First-principles data

Within r²SCAN, ZnMgO2 (P3m1) is found to have a density of 4.28 g/cm³, an energy above competing phases of 53 meV/atom and a cohesive energy of 4.47 eV/atom. W5Ta (Cmmm) was studied in revTPSS, where its density equals 19.12 g/cm³ and its states at Fermi level equals 0.37 per eV per atom. Mn2SiO4 (Pnma) was studied in r2SCAN+U, where its density equals 4.12 g/cm³ and its energy above competing phases equals -30 meV/atom. When Mn2SiO4 (Pnma) is measured, the density is 4.05 g/cm³. Within r2SCAN+rVV10, Ca3Se2Cl2 (R-3m) is found to have a density of 3.15 g/cm³, an energy above competing phases of 14 meV/atom and a cohesive energy of 4.62 eV/atom. Within r²SCAN, LaPt6B2 (R-3m) is found to have a density of 15.57 g/cm³, an energy above competing phases of 28 meV/atom, a cohesive energy of 6.33 eV/atom and a states at Fermi level of 0.34 per eV per atom. Si2Te (I4/mmm) was studied in r²SCAN, where its density equals 3.84 g/cm³, its energy above competing phases equals 143 meV/atom, its cohesive energy equals 3.80 eV/atom and its states at Fermi level equals 0.18 per eV per atom. VNb31Mg16O96 (P1) was studied in r²SCAN, where its density equals 4.95 g/cm³, its energy above competing phases equals 2 meV/atom and its cohesive energy equals 6.48 eV/atom. Within r²SCAN, TaNb5C4 (C2/m) is found to have a density of 8.83 g/cm³, an energy above competing phases of 56 meV/atom, a cohesive energy of 7.67 eV/atom and a states at Fermi level of 0.28 per eV per atom.